With PBEsol, we obtain for the (100) facet of CdKSb (P4/nmm, tetragonal) (9.6 Å slab) an ionization energy of 3.22 eV. With HSE06@PBE, we obtain for the (110) surface of SnSiO4 (C2221) (15.3 Å film) an ionization energy of 9.64 eV. Calculations on niobium pentoxide (Pmmn, orthorhombic) with r2SCAN yield a lattice parameter a of 3.821 Å, a unit cell dimension b of 12.93 Å, a c-axis lattice parameter of 3.969 Å, a ρ of 4.501 g/cc, a mean nearest-neighbor separation of 1.858 Å and a shortest interatomic distance of 1.781 Å. When Nb2O5 (phase not stated) is measured, the density is 4.55 g/cm³. Calculations on the (001) facet of NaKTe (Pnma, orthorhombic) (9.4 Å slab) with PBEsol yield an ionization energy of 3.51 eV.